Calculated properties

GaN, nitrogen self-interstitial next to the nitrogen self-interstitial, charge 0, C1 symmetry, local vibrational mode: the 7th highest of 7 found about its light atoms, mostly of atoms other than the defect's N and N, in a phonon gap / r²SCAN / fraction of the mode's kinetic energy on one N atom 1.36 Å from the defect N atom 0.40 / mode kinetic energy fraction on the larger contributor of 2 nearby Ga atoms 0.12 / kinetic energy distribution (KED) fraction for one gallium atom 1.89 Å from the defect's nitrogen 0.11 / modal KE fraction (nearby Ga, lower value of 2) 0.10 / kinetic energy distribution (KED) fraction for one gallium atom 1.95 Å from the defect's nitrogen 0.02
unsupported (-111) nanosheet comprising 6 cationic layers of m-Hf0.5Zr0.5O2 (P21/c), Hf and Zr in alternate planes, bare, doped with 2 Ga for Hf and 1 O vacancy per 44 Å² cell, dopants in the second cation layer / r²SCAN on r²SCAN+rVV10 geometries (remark: the same calculation in r2SCAN+rVV10 missed its lab check; includes a move of the O vacancy to the surface) / segregation energy of Ga from the film's middle, negative if favorable -0.254 eV per Ga
4H-CSi (P63mc), vanadium incorporated on the silicon sublattice next to arsenic incorporated on the silicon sublattice, 4H polytype, charge 0, spin 1, on the hexagonal site of Si and the quasi-cubic site of Si, about Cs symmetry, nucleus: Si with 4 C at 1.85 to 1.90 Å, 3.02 Å from the atom with the most spin, mean of 2 alike / HSE06 (remark: the isotropic part lacks core polarization) / ²⁹Si A-tensor principal component of least magnitude -16.4 MHz / median-magnitude eigenvalue of A(²⁹Si) -16.9 MHz / ²⁹Si HF tensor principal value Aii (largest in magnitude) -19.6 MHz
interstitial O near the interface of amorphous La2O3 on amorphous SiO2, 5.3 Å into the amorphous La2O3 from interface 1, bonded to 3 La + 1 O at charge +2, bonded to 4 La at charge -2, Fermi level at the VBM of amorphous La2O3, against O2 molecules / HSE06 (remark: one site in one model; not checked against measurements) / E_f (q = +2) -2.85 eV / E_f (q = +1) -0.96 eV / E_f (q = 0) -0.25 eV
clean W(100) surface, one impact of a neutral 15 eV He atom, incident along the normal, on a line that passes 1.18 Å from W at the top and 1.37 Å from W 1.5 Å below the top, slab at 0 K / r²SCAN molecular dynamics (remark: not checked against measurements; a longer run might end differently; one trajectory, not a mean) / relaxed He depth below the highest host atom (negative above), for the He that stays -4.6 Å / distance from the He that stays to the nearest W atom (after relaxing) 4.86 Å / number of original slab bonds still broken between the remaining atoms after relaxation 14 / newly formed bond count in the slab among the atoms that remain, after relaxation 10
baddeleyite-type HfO2, iron incorporated on the hafnium sublattice, charge -2, 4 unpaired electrons, no free-carrier scattering, averaged over directions / r²SCAN + T-matrix and Boltzmann transport (remark: this method missed its lab check on dopants that give free carriers; the defect's scattering is probably a little low; leaves out scattering by the defect's spin or reorientation; the host's anharmonic force constants fit less well than usual) / defect concentration at which κ_latt(300 K) is 10% below its defect-free value 6.5e+19 cm⁻³ / defect concentration at which κ_latt(300 K) is 50% below its defect-free value 9.4e+20 cm⁻³
gas-phase dissociation SiCl(OMe)3 → Si(OMe)3 + Cl / CCSD(T)//ωB97X-D3(BJ) (remark: not checked against measurements) / 0 K bond dissociation energy 5.18 eV
Ge, sulfur on a lattice site next to gallium on a lattice site, at the measured lattice, charge +1, atom: Ge with 3 Ge at 2.45 to 2.47 Å and 1 S at 2.49 Å, 2.5 Å from the defect / r²SCAN / net Bader charge on Ge in the ground state 0.23 e / Δq_Bader(Ge) relative to the pristine bulk 0.23 e
pristine In0.5Ga0.5As (110) facet, surface In atom (bonded to 3 As, and to N of the adsorbate; 0.4 Å below the adsorbate-free surface's top heavy atom) beside intact adsorbed SiMe2(NMe2)2, coverage 0.69 per nm² / PBEsol ΔSCF on r²SCAN+rVV10 geometries (remark: its lab check passed, but had no case like this; the alloy is an ordered stand-in) / In 3d5/2 binding energy shift relative to the substrate peak 0.09 eV
aqueous cleavage of the Si-Si bond of Si(OH)F-Si on an edge of a ten-atom silicon cage capped with H, as on a (100) face (a cluster model of silicon), by water (helped by NH3), 3 further explicit waters, etchant at 1 mol/L, associative path / PBE0-D3(BJ)/SMD//B3LYP-D4 (remark: this method missed its lab check) / ΔG of the product complex vs. separated reactants (25 °C) -70.4 kJ mol⁻¹
hexagonal Co (P63/mmc), P bound to a monovacancy, ferromagnetic, P next to 12 Co, including the vacancy's formation, P taken from PH3 with release of H2 / RPBE (remark: not checked against measurements) / dissolution energy neglecting zero-point vibrations -0.37 eV / ZPE-corrected solution energy -0.56 eV
gaseous Si(NEt2), name: (diethylamido)silicon / binary-encounter-Bethe (BEB) theory on G0W0 levels//ωB97X-D3(BJ) (remark: not checked against measurements) / peak position of the electron-impact ionization cross section 67 eV